DFT results

At the r²SCAN+rVV10 level, Bi₅Pt₂Ba₄ [P2/m, monoclinic] shows an average volume per atom of 34.2 Å³ per atom.
At the r²SCAN+rVV10 level, Co₂Te₂BrCl [Pmm2, orthorhombic] shows a calculated band gap Eg of 0.00 eV.
According to r2SCAN, C40 VGe₂ has a mean V Bader volume of 10.7 Å^3 and a mean Ge Bader volume of 16.3 Å^3.
According to r2SCAN, RuAg₃F₈ [C222, orthorhombic] has a 4d-projected local density of states at the Fermi level per eV per silver atom of 0.20, a 4d-projected local density of states at the Fermi level per eV per ruthenium atom of 0.52 and a 2p-projected local density of states at the Fermi level per eV per fluorine atom of 0.059.
At the r2SCAN level, Gd2OsB6 [Pbam] shows a gadolinium 5d occupation number per atom of 2.1, a band center ε_5d − EF of occupied Gd states of -4.11 eV, a gadolinium 4f occupation number per atom of 7.1, a band center ε_4f − EF of occupied Gd states of -4.45 eV, an osmium 5d occupation number per atom of 6.6 and a band center ε_5d − EF of occupied Os states of -3.49 eV.
At the r2SCAN level, V3As2 [C2/m] shows an average Bader charge of V of 0.91 e and an average Bader charge of As of -1.37 e.
At the r2SCAN level, TiCoPtGa [F-43m] shows a 3d-projected local density of states at the Fermi level per eV per titanium atom of 0.39, a 3d-projected local density of states at the Fermi level per eV per cobalt atom of 0.089, a 5d-projected local density of states at the Fermi level per eV per platinum atom of 0.090, a 4s-projected local density of states at the Fermi level per eV per gallium atom of 0.004 and a 4p-projected local density of states at the Fermi level per eV per gallium atom of 0.078.
At the r²SCAN+rVV10 level, C₄H₆AgF₆N₂Sb [P2₁/c, monoclinic] shows an average Bader charge of Ag of 0.78 e, an average Bader charge of Sb of 3.39 e, an average Bader charge of C of 0.56 e, an average Bader charge of N of -1.37 e, an average Bader charge of H of 0.12 e and an average Bader charge of F of -0.73 e.
At the r2SCAN level, MgScY [Cmcm, orthorhombic] shows a real part of the relative permittivity at 633 nm of -2.4 and an optical dielectric constant (imaginary part, 633 nm) of 21.
According to r²SCAN+rVV10, RbNdIn2I6 [R3] (remark: 4f levels left out) has an energy above the convex hull of 78 meV atom⁻¹ and a ρ of 4.33 g cm⁻³.
According to r2SCAN, Ag4Sb3S8 [R-3m] has a bandwidth of hyperbolic dispersion of 0.00 eV and a mean imaginary part of the interband dielectric function from 800 to 2500 nm of 2.6.
According to r²SCAN+rVV10 shifted to the HSE06 gap, C2H6Cd [P21/c] has a direct absorption onset at α = 1 μm⁻¹ of 4.90 eV, a calculated onset energy in excess of the band gap Eg of 0.13 eV, a direct absorption onset at α = 10 μm⁻¹ of 5.07 eV, a direct optical absorption coefficient α at λ = 589 nm of 0.00 per μm and a theoretical maximum power conversion efficiency of a 0.5 μm thick solar cell from direct absorption of 0.0 %.
According to r2SCAN, SnPt₂Ba [Pnma, orthorhombic] has a Drude plasma energy ħΩ_p of 3.01 eV, an RMS Fermi velocity of 3.99 ×10⁵ m/s, a resistivity–mean free path product (ρλ) of 24.0 ×10⁻¹⁶ Ω m², a minimum plasma energy ħω_p of 2.31 eV, a largest principal plasma frequency of 3.96 eV and a ρ0λ along the best axis of 13.5 ×10⁻¹⁶ Ω m².
According to r2SCAN, Pt₅Mn [C2/m, monoclinic] has a shortest Mn–Pt bond length of 2.71 Å and a closest Pt–Pt contact distance of 2.74 Å.
According to HSE06, IrZnCa₂O₆ [C2/m, monoclinic] has a calculated band gap Eg of 1.73 eV.
According to r2SCAN, AcNa₂IO₆ [P2₁/c, monoclinic] has an energy above the convex hull of 0.0 meV atom⁻¹, a cohesive energy of 4.18 eV atom⁻¹, a ρ of 5.87 g cm⁻³ and a heat of formation with spin-orbit effects included of -1.770 eV atom⁻¹.
At the r2SCAN level, Ga₅Co₆Cr [Cmmm, orthorhombic] shows a mean Cr Bader volume of 10.0 Å^3, a mean Co Bader volume of 12.0 Å^3 and a mean Ga Bader volume of 11.5 Å^3.
As measured, AgF2 (α, Pbca) has a formation enthalpy of -365 kJ/mol. According to r²SCAN+rVV10, AgF₂ [Immm, orthorhombic] has a heat of formation of -1.29 eV atom⁻¹.
According to r²SCAN+U, CaNiMoO₉P₂ [Pnma, orthorhombic] has an electron band mass of 21.00 m₀.
At the r²SCAN+rVV10 level, ZrCe₂Ba₃As₆ [C2/m, monoclinic] shows an average volume per atom of 29.3 Å³ per atom.
According to r2SCAN, In₈CuLa₂ [P4/mmm, tetragonal] has a ħω_p (intraband, unscreened) of 4.72 eV, a lowest principal unscreened plasma frequency of 3.84 eV, an energy of the lowest-lying plasmon of 11.92 eV, a LSPR quality factor −ε′/ε″ (λ = 633 nm) of 0.74, a solar absorptance αs (opaque) of 28 % and a daylight transmittance of a 10 nm film of 20 %.
According to r2SCAN, Ba₆Si₂Sb [Immm, orthorhombic] has a mean Ba Bader volume of 37.0 Å^3, a mean Si Bader volume of 39.2 Å^3 and a mean Sb Bader volume of 64.8 Å^3.
At the r2SCAN level, Pd₂TiHf₃ [P4mm, tetragonal] shows a N(EF) including spin-orbit coupling of 0.59 per eV per atom.
According to r2SCAN, PtPdZr₂ [Pmn2₁, orthorhombic] has a 4d-projected local density of states at the Fermi level per eV per zirconium atom of 0.91, a 4d-projected local density of states at the Fermi level per eV per palladium atom of 0.13 and a 5d-projected local density of states at the Fermi level per eV per platinum atom of 0.12.
According to r2SCAN, Hf₇B₄C₄ [Immm, orthorhombic] has a density of states at the Fermi level of 0.15 per eV per atom.
According to r2SCAN, Fe₂CaSiC [Cmcm, orthorhombic] has a shear modulus μ of 66.5 GPa, a Young's modulus of 167 GPa, a Poisson's ratio (μ) of 0.26, a ρ of 4.71 g cm⁻³, a bulk modulus of 113 GPa and a universal elastic anisotropy index of 1.3.
At the r2SCAN level, NbAs [Pnma, orthorhombic] shows an elastic constant C11 of 218 GPa, an elastic constant C12 of 83.7 GPa, an elastic constant C13 of 143 GPa, an elastic constant C22 of 187 GPa, an elastic constant C23 of 117 GPa and an elastic constant C33 of 243 GPa.
At the r2SCAN level, AgPdRh₂Mg₄ [R3̄m, rhombohedral] shows a 450 nm reflectance of 50 %, a 550 nm reflectance of 59 %, a 633 nm reflectance of 61 % and a 650 nm reflectance of 61 %.
According to r²SCAN shifted to the HSE06 gap, Al(IO3)3 [P63] has a n⊥c (λ = 589 nm) of 2.09 and a refractive index at 589 nm for light polarized along c of 1.94.
At the r2SCAN level, Ag₂PtPd₉ [P4/mmm, tetragonal] shows a heat of formation of -0.02 eV atom⁻¹.
According to r2SCAN, Ti3V3Ir2 [R32] has a density of states at the Fermi level of 0.75 per eV per atom.
At the r2SCAN level, Ru₂Nb₂SbAs [Pm, monoclinic] shows an electron density-of-states effective mass of 0.40 m₀, a CB effective density of states at room temperature of 6.4e+18 per cm³, an energy separation to the next conduction band of 0.04 eV, a mh* of 0.70 m₀, a mh* (DOS) of 1.0 m₀ and an effective density of states in the valence band at room temperature of 2.6e+19 per cm³.